First-principles data

With r2SCAN, we obtain for SrIr4Si2 (P4_2/mnm) an avg. Im ε_inter for λ from 800 to 2500 nm of 25.

Calculations on Pd5InS (P4/mmm) with r2SCAN yield an avg. Im ε_inter for λ from 800 to 2500 nm of 38.

Calculations on Sc10Si3Sb3 (P-62m) with r2SCAN yield an avg. Im ε_inter for λ from 800 to 2500 nm of 23.

With r2SCAN, we obtain for Zr2IrZn16 (R3m) an avg. Im ε_inter for λ from 800 to 2500 nm of 50.